Calculated properties

We ran PBEsol on SrMgAgAl2 [Imm2, no. 44] and found that its electrical resistivity at 300 K is 14.7 μΩ cm. We ran PBEsol on CaZrSb [P4/nmm, no. 129] and found that its electrical resistivity at 300 K is 22.7 μΩ cm. When Mg4LaY [F-43m] is calculated with r2SCAN, the electrical resistivity at 300 K is 67.5 μΩ cm. When Ti3MoN4 [P-6m2, no. 187] (in the W3MoN4 lattice) is calculated with r2SCAN, the electrical resistivity at 300 K is 67.9 μΩ cm. We ran r2SCAN on Nb2PtSi2 [Immm, no. 71] (in the Nb2NiSi2 lattice) and found that its electrical resistivity at 300 K is 17.8 μΩ cm. When TaAl4 [R-3m, no. 166] is calculated with r2SCAN, the electrical resistivity at 300 K is 12.4 μΩ cm. When hexagonal YPdAl is calculated with r2SCAN, the electrical resistivity at 300 K is 35.6 μΩ cm. We ran r2SCAN on LaRh2SiAs [I4mm, no. 107] and found that its electrical resistivity at 300 K is 48.4 μΩ cm.